rutile ZnF$_2$ (space group P4$_2$/mnm, #136), -1.5% uniaxial deformation along [001]
functional: DFT (r2SCAN)
CBM effective mass: 0.45 m₀